DFT results

- silicon, Y interstitial, charge 0, spin 3/2, about Td symmetry, nucleus: Si with 4 Si at 2.35 Å, 9.73 Å from the atom with the most spin, mean of 12 alike: r2SCAN on HSE06 geometries (remark: the ground state is unsure; probably depends on the cell's size; the isotropic part lacks core polarization) isotropic hyperfine constant a(²⁹Si) -3.86 MHz, ²⁹Si dipolar hyperfine coupling T (A∥ = a_iso + 2T) -0.07 MHz